Calculated properties

Compound, Symmetry, Case, Method, Result, experiment
PbSnSSe, Pm, -, GLLB-SC, CBM effective mass 0.21 mₑ, -
sodium yttrium tetrafluoride, "R3̄m, #166", fixed NaInF₄ cell, DFT (LDA), C33 107.8 GPa; C44 40.06 GPa; isotropic Poisson ratio (VRH) 0.294; longitudinal wave speed cL in a polycrystal 5.926 km s⁻¹; shear sound speed (polycrystalline) 3.199 km s⁻¹; θD from elastic constants 464.5 K, -
Sn₂Cu₂Ni₃Co, "Pm, #6", +1.6% isotropic strain within the (010) plane, DFT-PBEsol, volume per atom 13.0 Å3/atom, -
hafnium dioxide, "P4₂/mnm, #136", fixed IrO₂ cell, HSEsol, theoretical energy gap 6.12 eV, unstrained HfO2 (phase not stated): band gap 5.5 eV (bulk)
bismuth tellurium chloride, -, "sheet, -0.8% uniaxial strain along the shortest lattice vector", SevenNet-0 (machine-learned potential), lowest optical-branch frequency at the BZ center (negative for an imaginary mode) 58.34 cm^-1, -
Os₂VMgC₄, "P4mm, #99", -, DFT-PBE, electronic density of states near the Fermi level (within about 0.2 eV) 0.342 states/eV per atom, -
NbTiSr₂O₆, "P4/mmm, #123", -, DFT-PBEsol, volume per atom 12.4 Å3/atom, -
Sb₂Se₂Te, -, "sheet, both in-plane lattice constants changed by -1.5%", DFT-r2SCAN, E_strained − E_unstrained 4.147 meV/atom; mean in-plane 2D stress (positive = tensile) -1.472 N/m, -
L11 CuPt, -, +2% isotropic strain within the (0001) plane, BLYP, theoretical energy gap 0.00 eV, -
WSnO₅, "Pm, #6", -, PET-OMat-S (machine-learned potential), volume per atom 14.2 Å3/atom, -
Au₂AsPO₈, "C2, #5", +1% isotropic strain within the (001) plane, DFT-PBE, theoretical min. direct gap 1.718 eV, -
InScCdO₄, "R3m, #160", -, RPBE, theoretical energy gap 1.34 eV, -